Relaxed structures from a DFT study of Cu on Si's site in SiGe (F-43m)

They can include metastable forms and reference structures, such as a clean host or a free molecule. Learned potentials proposed many of the starting structures, and made any amorphous part.

A periodic cell (CuGe108Si107, net moment 1 μB), relaxed in HSE06:
216
Lattice="-0.0001 0 -16.6403 16.6402 0 0.0001 0 -16.6402 0" pbc="T T T"
Ge 2.737 -2.727 -16.59
Ge 13.895 -2.748 -16.638
Ge 0.036 -0.045 -16.591
Ge 5.518 -0.024 -16.638
Si 6.916 -15.262 -15.264
Si 12.482 -15.254 -15.252
Si 4.15 -12.499 -15.265
Si 9.701 -12.48 -15.258
Si 15.254 -12.484 -15.252
Si 1.386 -9.706 -15.259
Si 6.931 -9.712 -15.258
Si 12.481 -9.701 -15.258
Si 4.159 -6.929 -15.252
Si 9.712 -6.933 -15.258
Si 15.263 -6.914 -15.265
Si 6.93 -4.159 -15.252
Si 12.497 -4.151 -15.264
Si 9.706 -1.386 -15.258
Si 1.366 -15.256 -15.218
Si 1.406 -4.157 -15.218
Si 4.164 -1.405 -15.213
Si 15.249 -1.368 -15.213
Ge 2.775 -16.638 -13.851
Ge 5.541 -13.872 -13.87
Ge 11.09 -13.865 -13.871
Ge 2.77 -11.101 -13.876
Ge 8.318 -11.094 -13.868
Ge 13.866 -11.09 -13.872
Ge 0.003 -8.312 -13.876
Ge 5.547 -8.323 -13.872
Ge 11.094 -8.319 -13.868
Ge 8.323 -5.548 -13.872
Ge 13.872 -5.541 -13.87
Ge 11.1 -2.77 -13.875
Ge 16.637 -2.775 -13.85
Ge 8.312 -0.002 -13.875
Ge 13.85 -16.633 -13.84
Ge 16.633 -13.854 -13.843
Ge 2.78 -5.559 -13.843
Ge 5.562 -2.78 -13.84
Si 4.161 -15.251 -12.47
Si 9.699 -15.253 -12.489
Si 15.246 -15.246 -12.467
Si 1.386 -12.469 -12.47
Si 6.93 -12.482 -12.484
Si 12.476 -12.476 -12.485
Si 4.159 -9.714 -12.49
Si 9.706 -9.706 -12.481
Si 15.253 -9.699 -12.49
Si 1.387 -6.944 -12.47
Si 6.937 -6.937 -12.485
Si 12.483 -6.93 -12.484
Si 4.167 -4.167 -12.467
Si 9.714 -4.16 -12.489
Si 15.251 -4.162 -12.47
Si 1.386 -1.386 -12.47
Si 6.945 -1.386 -12.468
Si 12.467 -1.386 -12.469
Ge 11.079 -16.637 -11.093
Ge 16.637 -16.637 -11.09
Ge 2.773 -13.86 -11.091
Ge 8.318 -13.867 -11.097
Ge 13.857 -13.857 -11.089
Ge 5.546 -11.094 -11.097
Ge 11.092 -11.092 -11.093
Ge 16.637 -11.08 -11.094
Ge 2.776 -8.333 -11.094
Ge 8.321 -8.321 -11.093
Ge 13.867 -8.319 -11.097
Ge -0.001 -5.552 -11.091
Ge 5.555 -5.556 -11.089
Ge 11.095 -5.546 -11.097
Ge 2.776 -2.776 -11.09
Ge 8.333 -2.776 -11.093
Ge 13.861 -2.774 -11.09
Ge 5.552 0.001 -11.091
Si 6.936 -15.253 -9.704
Si 1.384 -15.248 -9.709
Si 12.466 -15.247 -9.711
Si 4.159 -12.476 -9.704
Si 9.704 -12.48 -9.707
Si 15.247 -12.465 -9.711
Si 1.386 -9.706 -9.703
Si 6.932 -9.709 -9.707
Si 12.48 -9.704 -9.707
Si 4.165 -6.947 -9.711
Si 9.709 -6.933 -9.707
Si 15.253 -6.937 -9.704
Si 1.388 -4.165 -9.709
Si 6.947 -4.166 -9.711
Si 12.476 -4.16 -9.704
Si 4.165 -1.388 -9.709
Si 9.706 -1.386 -9.703
Si 15.248 -1.384 -9.709
Ge 8.324 -16.638 -8.318
Ge 13.854 -16.635 -8.333
Ge 5.549 -13.864 -8.322
Ge 11.087 -13.864 -8.314
Ge 16.635 -13.854 -8.333
Ge 2.774 -11.089 -8.317
Ge 8.318 -11.094 -8.318
Ge 13.864 -11.086 -8.314
Ge -0.002 -8.324 -8.317
Ge 5.549 -8.326 -8.314
Ge 11.094 -8.318 -8.318
Ge 2.777 -5.559 -8.334
Ge 8.326 -5.549 -8.314
Ge 13.864 -5.549 -8.322
Ge -0.001 -2.774 -8.331
Ge 5.559 -2.777 -8.334
Ge 11.089 -2.774 -8.318
Ge 2.774 0.001 -8.331
Si 15.237 -15.237 -6.962
Si 4.176 -4.176 -6.962
Si 4.158 -15.255 -6.942
Si 9.703 -15.253 -6.924
Si 1.378 -12.473 -6.94
Si 6.931 -12.481 -6.928
Si 12.476 -12.476 -6.93
Si 4.159 -9.709 -6.923
Si 9.706 -9.706 -6.932
Si 15.254 -9.704 -6.923
Si 1.394 -6.94 -6.94
Si 6.936 -6.937 -6.93
Si 12.482 -6.931 -6.928
Si 9.709 -4.16 -6.924
Si 15.255 -4.158 -6.942
Si 1.386 -1.386 -6.949
Si 6.941 -1.395 -6.942
Si 12.471 -1.378 -6.942
Ge 16.623 -16.623 -5.595
Ge 2.772 -13.861 -5.566
Ge 0.001 -5.552 -5.566
Ge 2.79 -2.79 -5.595
Ge 13.857 -2.772 -5.569
Ge 5.555 0 -5.569
Ge 11.095 -16.638 -5.539
Ge 8.313 -13.868 -5.538
Ge 13.864 -13.865 -5.547
Ge 5.544 -11.101 -5.537
Ge 11.091 -11.09 -5.542
Ge 16.638 -11.095 -5.538
Ge 2.774 -8.317 -5.538
Ge 8.322 -8.323 -5.542
Ge 13.868 -8.312 -5.537
Ge 5.548 -5.548 -5.547
Ge 11.1 -5.545 -5.538
Ge 8.318 -2.775 -5.539
Si 1.364 -15.251 -4.198
Si 6.921 -15.265 -4.155
Si 12.487 -15.253 -4.153
Si 4.147 -12.493 -4.154
Si 9.704 -12.481 -4.155
Si 15.254 -12.489 -4.152
Si 1.386 -9.706 -4.155
Si 6.93 -9.708 -4.155
Si 12.482 -9.705 -4.155
Si 4.159 -6.924 -4.152
Si 9.709 -6.932 -4.155
Si 15.265 -6.92 -4.154
Si 1.408 -4.162 -4.198
Si 6.926 -4.16 -4.153
Si 12.492 -4.148 -4.155
Si 4.168 -1.41 -4.202
Si 9.706 -1.386 -4.156
Si 15.244 -1.362 -4.203
Ge 0.084 -2.68 -2.886
Ge 2.689 -0.093 -2.885
Ge 13.883 -16.636 -2.768
Ge 5.494 -13.919 -2.768
Ge 11.095 -13.867 -2.77
Ge 16.637 -13.887 -2.767
Ge 2.768 -11.098 -2.768
Ge 8.307 -11.105 -2.77
Ge 13.868 -11.095 -2.77
Ge 0.005 -8.314 -2.768
Ge 5.545 -8.317 -2.77
Ge 11.106 -8.308 -2.77
Ge 2.776 -5.526 -2.767
Ge 8.318 -5.546 -2.77
Ge 13.919 -5.493 -2.768
Ge 5.529 -2.777 -2.768
Ge 11.098 -2.768 -2.768
Ge 8.315 -0.004 -2.768
Si 4.065 -15.35 -1.391
Si 9.705 -15.255 -1.386
Si 15.29 -15.292 -1.355
Si 1.382 -12.492 -1.387
Si 6.905 -12.508 -1.387
Si 12.485 -12.485 -1.383
Si 4.157 -9.708 -1.386
Si 9.706 -9.706 -1.386
Si 15.256 -9.705 -1.386
Si 1.391 -6.92 -1.387
Si 6.928 -6.928 -1.383
Si 12.508 -6.905 -1.387
Si 9.708 -4.158 -1.386
Si 4.123 -4.121 -1.355
Si 15.348 -4.063 -1.391
Cu 1.386 -1.387 -1.35
Si 6.922 -1.391 -1.387
Si 12.491 -1.382 -1.387
Ge 2.748 -13.899 0.002
Ge 8.311 -13.874 -0.001
Ge 13.878 -13.879 -0.001
Ge -0.001 -11.097 -0.001
Ge 5.538 -11.103 -0.002
Ge 11.094 -11.094 0
Ge 2.773 -8.315 -0.001
Ge 8.319 -8.319 0
Ge 13.875 -8.31 -0.002
Ge 0.025 -5.514 0.002
Ge 5.535 -5.534 -0.001
Ge 11.102 -5.539 -0.001
Ge 8.316 -2.773 -0.001
Ge 11.097 0.001 -0.001

A periodic cell (CuGe108Si107, charge -1), relaxed in HSE06:
216
Lattice="-0.0001 0 -16.6403 16.6402 0 0.0001 0 -16.6402 0" pbc="T T T"
Ge 0.162 -16.611 -16.613
Ge 2.773 -13.858 -16.632
Ge 0 -5.555 -16.632
Ge 2.611 -2.803 -16.612
Si 6.9 -15.273 -15.274
Si 12.499 -15.26 -15.262
Si 4.165 -12.473 -15.257
Si 9.701 -12.494 -15.26
Si 15.253 -12.476 -15.251
Si 1.387 -9.707 -15.255
Si 6.943 -9.705 -15.256
Si 12.47 -9.709 -15.256
Si 4.16 -6.937 -15.251
Si 9.712 -6.92 -15.26
Si 15.249 -6.941 -15.257
Si 6.914 -4.153 -15.261
Si 12.514 -4.141 -15.274
Si 4.084 -1.417 -15.282
Si 9.707 -1.387 -15.264
Si 15.33 -1.357 -15.282
Si 1.388 -15.189 -15.19
Si 1.386 -4.225 -15.19
Ge 2.773 -16.631 -13.86
Ge 5.544 -13.87 -13.871
Ge 11.099 -13.876 -13.877
Ge 2.776 -11.09 -13.867
Ge 8.325 -11.098 -13.87
Ge 13.86 -11.092 -13.87
Ge 5.554 -8.322 -13.87
Ge 11.089 -8.315 -13.87
Ge 16.638 -8.324 -13.867
Ge 8.314 -5.537 -13.877
Ge 13.87 -5.544 -13.871
Ge 0 -2.783 -13.86
Ge 5.519 -2.765 -13.882
Ge 11.106 -2.77 -13.883
Ge 8.307 -0.003 -13.883
Ge 13.895 -0.009 -13.882
Ge 16.635 -13.824 -13.825
Ge 2.778 -5.59 -13.825
Si 4.165 -15.256 -12.474
Si 9.701 -15.259 -12.495
Si 15.253 -15.25 -12.478
Si 1.391 -12.456 -12.458
Si 6.935 -12.484 -12.485
Si 12.476 -12.484 -12.485
Si 4.164 -9.705 -12.482
Si 9.707 -9.707 -12.483
Si 15.25 -9.708 -12.482
Si 1.382 -6.957 -12.458
Si 6.937 -6.93 -12.485
Si 12.479 -6.93 -12.485
Si 4.16 -4.164 -12.477
Si 9.712 -4.155 -12.495
Si 15.249 -4.158 -12.474
Si 1.387 -1.387 -12.479
Si 6.925 -1.39 -12.491
Si 12.489 -1.383 -12.491
Ge 2.776 -13.866 -11.091
Ge 8.325 -13.869 -11.099
Ge 13.86 -13.869 -11.093
Ge 5.549 -11.096 -11.097
Ge 11.094 -11.094 -11.095
Ge 16.637 -11.083 -11.084
Ge 2.777 -8.33 -11.084
Ge 8.32 -8.32 -11.095
Ge 13.865 -8.318 -11.097
Ge 5.554 -5.545 -11.093
Ge 11.089 -5.544 -11.099
Ge 16.638 -5.548 -11.091
Ge 2.774 -2.773 -11.093
Ge 8.323 -2.772 -11.104
Ge 13.859 -2.774 -11.091
Ge -0.001 -0.001 -11.093
Ge 5.555 0 -11.091
Ge 11.09 -0.002 -11.104
Si 1.387 -15.253 -9.708
Si 6.943 -15.255 -9.706
Si 12.47 -15.255 -9.71
Si 4.164 -12.481 -9.707
Si 9.707 -12.481 -9.708
Si 15.25 -12.481 -9.709
Si 1.387 -9.707 -9.708
Si 6.933 -9.707 -9.708
Si 12.481 -9.707 -9.708
Si 4.164 -6.933 -9.709
Si 9.707 -6.932 -9.708
Si 15.25 -6.933 -9.707
Si 1.387 -4.16 -9.708
Si 6.943 -4.159 -9.71
Si 12.47 -4.159 -9.706
Si 4.164 -1.387 -9.708
Si 9.707 -1.387 -9.708
Si 15.249 -1.387 -9.708
Ge 5.554 -13.869 -8.323
Ge 11.089 -13.869 -8.317
Ge 16.638 -13.866 -8.325
Ge 2.777 -11.083 -8.332
Ge 8.32 -11.094 -8.321
Ge 13.865 -11.096 -8.319
Ge 5.549 -8.318 -8.319
Ge 11.094 -8.319 -8.321
Ge 16.637 -8.33 -8.332
Ge 2.776 -5.548 -8.325
Ge 8.325 -5.544 -8.316
Ge 13.86 -5.545 -8.323
Ge -0.001 -2.773 -8.323
Ge 5.555 -2.774 -8.324
Ge 11.09 -2.772 -8.311
Ge 2.775 -0.001 -8.323
Ge 8.323 -0.002 -8.312
Ge 13.859 0 -8.324
Si 1.382 -12.456 -6.959
Si 1.391 -6.957 -6.959
Si 9.712 -15.259 -6.921
Si 15.249 -15.255 -6.942
Si 4.16 -15.25 -6.939
Si 6.937 -12.484 -6.931
Si 12.479 -12.484 -6.931
Si 4.164 -9.708 -6.934
Si 9.707 -9.707 -6.933
Si 15.25 -9.705 -6.934
Si 6.935 -6.93 -6.931
Si 12.476 -6.93 -6.931
Si 4.165 -4.158 -6.942
Si 9.701 -4.155 -6.921
Si 15.253 -4.164 -6.938
Si 1.387 -1.387 -6.937
Si 6.925 -1.383 -6.925
Si 12.489 -1.39 -6.925
Ge 0 -16.631 -5.557
Ge 2.778 -13.824 -5.591
Ge 16.635 -5.59 -5.591
Ge 2.773 -2.783 -5.556
Ge 8.315 -13.876 -5.538
Ge 13.87 -13.87 -5.545
Ge 5.554 -11.092 -5.546
Ge 11.089 -11.098 -5.546
Ge 16.638 -11.09 -5.549
Ge 2.776 -8.324 -5.549
Ge 8.325 -8.315 -5.545
Ge 13.86 -8.322 -5.546
Ge 5.544 -5.544 -5.545
Ge 11.099 -5.537 -5.538
Ge 8.307 -2.77 -5.532
Ge 13.895 -2.765 -5.534
Ge 5.519 -0.009 -5.534
Ge 11.107 -0.003 -5.532
Si 6.915 -15.26 -4.154
Si 1.386 -15.188 -4.226
Si 4.161 -12.476 -4.165
Si 9.712 -12.494 -4.156
Si 15.249 -12.473 -4.159
Si 1.387 -9.707 -4.161
Si 6.943 -9.709 -4.16
Si 12.47 -9.705 -4.16
Si 4.165 -6.94 -4.159
Si 9.701 -6.92 -4.156
Si 15.253 -6.937 -4.165
Si 1.388 -4.225 -4.226
Si 12.499 -4.153 -4.154
Si 9.707 -1.387 -4.151
Si 12.514 -15.273 -4.142
Si 6.899 -4.141 -4.142
Si 4.084 -1.357 -4.134
Si 15.33 -1.417 -4.134
Ge 2.611 -16.61 -2.804
Ge 0 -13.858 -2.784
Ge 5.519 -13.881 -2.766
Ge 11.107 -13.882 -2.771
Ge 2.775 -11.092 -2.774
Ge 8.323 -11.103 -2.773
Ge 13.859 -11.09 -2.775
Ge -0.001 -8.322 -2.774
Ge 5.555 -8.323 -2.775
Ge 11.09 -8.31 -2.773
Ge 2.773 -5.555 -2.784
Ge 8.307 -5.531 -2.771
Ge 13.895 -5.533 -2.766
Ge 0.162 -2.803 -2.804
Ge 5.482 -2.758 -2.759
Ge 11.107 -2.767 -2.768
Ge 8.307 -0.006 -2.768
Ge 13.932 -0.015 -2.759
Si 4.084 -15.28 -1.418
Si 9.707 -15.263 -1.388
Si 15.33 -15.281 -1.358
Si 1.387 -12.478 -1.388
Si 6.925 -12.49 -1.391
Si 12.489 -12.49 -1.384
Si 4.165 -9.707 -1.388
Si 9.707 -9.707 -1.388
Si 15.249 -9.707 -1.388
Si 1.387 -6.936 -1.388
Si 6.925 -6.923 -1.384
Si 12.489 -6.924 -1.391
Si 9.707 -4.15 -1.388
Si 4.084 -4.133 -1.358
Si 15.329 -4.133 -1.418
Cu 1.387 -1.387 -1.388
Si 6.902 -1.387 -1.388
Si 12.512 -1.387 -1.388
Ge 8.307 -13.882 -0.004
Ge 13.895 -13.881 -0.01
Ge -0.001 -11.092 -0.002
Ge 5.555 -11.09 -0.001
Ge 11.09 -11.103 -0.003
Ge 2.775 -8.322 -0.002
Ge 8.323 -8.31 -0.003
Ge 13.859 -8.323 -0.001
Ge 5.519 -5.533 -0.01
Ge 11.106 -5.531 -0.004
Ge 8.307 -2.767 -0.007
Ge 13.932 -2.758 -0.016
Ge 5.482 -0.015 -0.016
Ge 11.107 -0.006 -0.007

A periodic cell (CuGe108Si107, charge -2, net moment 1 μB), relaxed in HSE06:
216
Lattice="-0.0001 0 -16.6403 16.6402 0 0.0001 0 -16.6402 0" pbc="T T T"
Ge 8.346 -2.769 -16.614
Ge 16.614 -0.005 -16.614
Si 1.385 -15.253 -15.256
Si 6.926 -15.257 -15.257
Si 12.48 -15.252 -15.255
Si 4.155 -12.481 -15.255
Si 9.702 -12.482 -15.258
Si 15.256 -12.479 -15.257
Si 1.39 -9.703 -15.262
Si 6.93 -9.711 -15.262
Si 12.48 -9.707 -15.255
Si 4.164 -6.933 -15.255
Si 9.704 -6.935 -15.257
Si 15.258 -6.932 -15.258
Si 1.394 -4.156 -15.257
Si 6.935 -4.161 -15.256
Si 12.48 -4.162 -15.255
Si 4.16 -1.387 -15.262
Si 9.723 -1.387 -15.237
Si 15.236 -1.387 -15.237
Ge 0.003 -13.865 -13.867
Ge 5.547 -13.864 -13.867
Ge 11.091 -13.867 -13.869
Ge 2.775 -11.089 -13.87
Ge 8.318 -11.092 -13.871
Ge 13.868 -11.094 -13.868
Ge 0.002 -8.322 -13.871
Ge 5.545 -8.325 -13.87
Ge 11.092 -8.319 -13.868
Ge 2.773 -5.55 -13.867
Ge 8.317 -5.549 -13.867
Ge 13.869 -5.547 -13.869
Ge 0.001 -2.775 -13.867
Ge 5.545 -2.773 -13.87
Ge 11.101 -2.775 -13.859
Ge 2.775 -0.001 -13.87
Ge 8.319 0.001 -13.867
Ge 13.859 0.001 -13.859
Si 4.16 -15.253 -12.48
Si 9.705 -15.252 -12.48
Si 15.255 -15.252 -12.48
Si 1.388 -12.476 -12.481
Si 6.932 -12.476 -12.479
Si 12.48 -12.482 -12.48
Si 4.16 -9.707 -12.48
Si 9.705 -9.707 -12.48
Si 15.255 -9.707 -12.48
Si 1.388 -6.938 -12.48
Si 6.932 -6.938 -12.481
Si 12.48 -6.932 -12.48
Si 4.16 -4.161 -12.48
Si 9.705 -4.162 -12.481
Si 15.255 -4.162 -12.48
Si 1.388 -1.387 -12.48
Si 6.931 -1.387 -12.48
Si 12.48 -1.387 -12.48
Ge 2.773 -13.864 -11.093
Ge 8.317 -13.865 -11.093
Ge 13.869 -13.867 -11.091
Ge 0.002 -11.092 -11.09
Ge 5.545 -11.089 -11.091
Ge 11.092 -11.094 -11.093
Ge 2.775 -8.325 -11.091
Ge 8.318 -8.321 -11.09
Ge 13.868 -8.319 -11.093
Ge 0.003 -5.549 -11.094
Ge 5.547 -5.55 -11.093
Ge 11.091 -5.547 -11.091
Ge 2.775 -2.773 -11.091
Ge 8.319 -2.775 -11.093
Ge 13.859 -2.775 -11.102
Ge 0.001 0.001 -11.093
Ge 5.545 -0.001 -11.09
Ge 11.101 0.001 -11.102
Si 1.394 -15.258 -9.703
Si 6.935 -15.253 -9.705
Si 12.48 -15.252 -9.705
Si 4.165 -12.481 -9.705
Si 9.704 -12.479 -9.704
Si 15.258 -12.482 -9.702
Si 1.39 -9.711 -9.698
Si 6.93 -9.703 -9.698
Si 12.48 -9.707 -9.705
Si 4.155 -6.933 -9.706
Si 9.702 -6.932 -9.702
Si 15.256 -6.935 -9.704
Si 1.385 -4.161 -9.705
Si 6.925 -4.156 -9.703
Si 12.48 -4.162 -9.705
Si 4.16 -1.387 -9.699
Si 9.724 -1.387 -9.724
Si 15.236 -1.387 -9.724
Ge 0.005 -13.872 -8.316
Ge 5.534 -13.879 -8.315
Ge 11.093 -13.865 -8.317
Ge 2.775 -11.103 -8.31
Ge 8.313 -11.097 -8.314
Ge 13.87 -11.092 -8.318
Ge 0.007 -8.317 -8.314
Ge 5.545 -8.311 -8.31
Ge 11.09 -8.322 -8.318
Ge 2.786 -5.535 -8.315
Ge 8.315 -5.542 -8.316
Ge 13.867 -5.549 -8.317
Ge 5.549 -2.771 -8.307
Ge 11.093 -2.775 -8.319
Ge 16.614 -2.769 -8.346
Ge 2.771 -0.003 -8.307
Ge 8.346 -0.005 -8.346
Ge 13.867 0.001 -8.319
Si 1.359 -1.411 -6.962
Si 6.961 -1.363 -6.961
Si 4.202 -15.303 -6.911
Si 9.705 -15.253 -6.935
Si 15.257 -15.258 -6.926
Si 1.404 -12.507 -6.916
Si 6.93 -12.494 -6.93
Si 12.479 -12.476 -6.932
Si 4.16 -9.707 -6.926
Si 9.698 -9.703 -6.93
Si 15.262 -9.711 -6.93
Si 1.39 -6.92 -6.93
Si 6.916 -6.907 -6.916
Si 12.481 -6.938 -6.932
Si 9.703 -4.156 -6.926
Si 15.255 -4.161 -6.935
Si 4.117 -4.111 -6.911
Si 12.48 -1.387 -6.932
Ge 2.784 -13.92 -5.536
Ge 8.315 -13.879 -5.534
Ge 13.867 -13.864 -5.547
Ge 0.01 -11.103 -5.545
Ge 5.542 -11.105 -5.542
Ge 11.091 -11.089 -5.545
Ge 2.778 -8.309 -5.542
Ge 8.31 -8.311 -5.545
Ge 13.869 -8.325 -5.545
Ge 0.005 -5.535 -5.534
Ge 5.535 -5.494 -5.536
Ge 11.093 -5.55 -5.547
Ge 8.308 -2.771 -5.55
Ge 13.87 -2.773 -5.545
Ge 2.781 -2.66 -5.539
Ge 5.539 -0.114 -5.538
Ge 0.013 -0.003 -5.55
Ge 11.09 -0.001 -5.545
Si 6.911 -15.302 -4.202
Si 12.48 -15.253 -4.16
Si 4.16 -12.507 -4.16
Si 9.706 -12.481 -4.165
Si 15.255 -12.481 -4.155
Si 1.394 -9.707 -4.16
Si 6.926 -9.707 -4.16
Si 12.48 -9.707 -4.16
Si 4.16 -6.907 -4.16
Si 9.705 -6.933 -4.156
Si 15.255 -6.933 -4.165
Si 12.48 -4.161 -4.16
Si 1.409 -4.111 -4.203
Cu 4.159 -1.387 -4.161
Si 9.698 -1.387 -4.16
Si 15.262 -1.387 -4.16
Si 1.41 -15.303 -4.118
Si 6.91 -4.111 -4.119
Ge 0.005 -13.879 -2.786
Ge 5.536 -13.92 -2.784
Ge 11.093 -13.864 -2.773
Ge 2.778 -11.105 -2.778
Ge 8.31 -11.103 -2.775
Ge 13.87 -11.089 -2.775
Ge 0.01 -8.311 -2.775
Ge 5.542 -8.309 -2.778
Ge 11.091 -8.325 -2.775
Ge 2.784 -5.494 -2.785
Ge 8.315 -5.535 -2.786
Ge 13.867 -5.55 -2.773
Ge 0.013 -2.771 -2.771
Ge 11.09 -2.773 -2.775
Ge 5.538 -2.659 -2.782
Ge 2.782 -0.114 -2.781
Ge 8.308 -0.002 -2.771
Ge 13.87 -0.001 -2.775
Si 4.118 -15.302 -1.409
Si 9.704 -15.257 -1.394
Si 15.255 -15.253 -1.385
Si 1.39 -12.494 -1.39
Si 6.916 -12.506 -1.404
Si 12.481 -12.476 -1.388
Si 4.16 -9.707 -1.394
Si 9.698 -9.711 -1.39
Si 15.262 -9.703 -1.39
Si 1.404 -6.907 -1.404
Si 6.93 -6.92 -1.39
Si 12.479 -6.938 -1.388
Si 9.705 -4.161 -1.385
Si 15.257 -4.156 -1.395
Si 4.202 -4.111 -1.41
Si 1.359 -1.363 -1.359
Si 6.961 -1.41 -1.359
Si 12.48 -1.387 -1.389
Ge 2.786 -13.879 -0.005
Ge 8.316 -13.871 -0.005
Ge 13.867 -13.865 -0.003
Ge 0.007 -11.097 -0.007
Ge 5.545 -11.103 -0.01
Ge 11.09 -11.092 -0.002
Ge 2.775 -8.311 -0.01
Ge 8.313 -8.316 -0.007
Ge 13.87 -8.322 -0.002
Ge 0.005 -5.542 -0.005
Ge 5.534 -5.535 -0.006
Ge 11.093 -5.549 -0.003
Ge 2.77 -2.771 -0.012
Ge 13.867 -2.775 -0.001
Ge 5.549 -0.002 -0.012
Ge 11.093 0.001 -0.001
